Simulation summary

Compound	System	Functional	Remark	Result
reaction Mo(cyclo[CCHCHCHCH])(Cp)* → Mo(Cp)* + cyclo[CCHCHCHCH]* on Mo(110)	-	harmonic transition-state theory on RPBE//rev-vdW-DF2	-	log10 of the forward rate constant in s⁻¹ (200 °C) 4.6; log10 of the forward rate constant in s⁻¹ (300 °C) 6.0; log10 of the forward rate constant in s⁻¹ (400 °C) 7.0; log10 of the backward rate constant in s⁻¹ (300 °C, per site at unit coverages) 10.9
the reaction RuCp(CO)* → Ru(CO)* + (Cp)* on Ru(10-15)	-	harmonic transition-state theory on rev-vdW-DF2	this method missed its lab check on barriers	log10 of the forward rate constant in s⁻¹ (200 °C) 6.1; log10 of the forward rate constant in s⁻¹ (300 °C) 7.4; log10 of the forward rate constant in s⁻¹ (400 °C) 8.3; log10 of the backward rate constant in s⁻¹ (300 °C, per site at unit coverages) 8.2
reaction Rh(C2H4)2(Cp)* → Rh(C2H4)2* + (Cp)* on Rh(111) precovered with 12.7 H per nm²	A = 1.57 nm²	harmonic transition-state theory on optB88-vdW//rev-vdW-DF2	the same calculation in rev-vdW-DF2 missed its lab check on clean surfaces' barriers; DFT didn't follow the whole path; the saddle is mainly another motion than the bond's breaking; may be too fast, as any rise to the separated fragments isn't counted	log10 of the forward rate constant in s⁻¹ (200 °C) 7.8; log10 of the forward rate constant in s⁻¹ (300 °C) 8.6; log10 of the forward rate constant in s⁻¹ (400 °C) 9.2
acetylacetonate release Zn(C₂H₅)(acac)* → Zn(C₂H₅)* + acac* on iridium (111)	acac: acetylacetonate	harmonic transition-state theory on rev-vdW-DF2	this method missed its lab check on barriers	log10 of the forward rate constant in s⁻¹ (200 °C) 9.0; log10 of the forward rate constant in s⁻¹ (300 °C) 10.2; log10 of the forward rate constant in s⁻¹ (400 °C) 11.0; log10 of the backward rate constant in s⁻¹ (300 °C, per site at unit coverages) 10.2; log10 of the reaction probability per collision from the gas (300 °C) 0.0
the reaction Al(C2H5)Cl2* → AlCl2* + C2H5* on Al-terminated γ-TiAl(110)	-	harmonic transition-state theory on optB88-vdW//rev-vdW-DF2	the same calculation in rev-vdW-DF2 missed its lab check on barriers; only an estimate, as no saddle converged	log10 of the forward rate constant in s⁻¹ (200 °C) 8.2; log10 of the forward rate constant in s⁻¹ (300 °C) 8.9; log10 of the forward rate constant in s⁻¹ (400 °C) 9.3; log10 of the backward rate constant in s⁻¹ (300 °C, per site at unit coverages) 11.0; log10 of the reaction probability per collision from the gas (300 °C) 0.0
elementary step SiCl(CH₃)₂* + * → SiClCH₃* + CH₃* on Cu(111)	-	harmonic transition-state theory on RPBE//rev-vdW-DF2	-	log10 of the forward rate constant in s⁻¹ (200 °C) -1.0; log10 of the forward rate constant in s⁻¹ (300 °C) 1.3; log10 of the forward rate constant in s⁻¹ (400 °C) 3.0; log10 of the backward rate constant in s⁻¹ (300 °C, per site at unit coverages) 8.9